First-principles data

| formula | symmetry | case | method | remark | result |
|---|---|---|---|---|---|
| YScF6 | Fm-3m | - | DFT-r2SCAN | doubtful | m_e* 2.11 m0 |
| BaMgB2O5 | C2 | +1% biaxial strain in the (100) plane | HSE12s | without LO-TO splitting | highest-frequency Γ mode without LO–TO splitting 1421 cm-1 |
| dolomite-type SrMgC2O6 | - | - | MACE-MPA-0 (machine-learned potential) | - | K_0 78 GPa |
| NbPt2 | I4/mmm | - | HISS+SOC | - | electronic DOS in a window of about ±0.2 eV centered on the Fermi energy 0.340 states/eV per atom; average electron speed at the Fermi level 5.881 10⁵ m/s |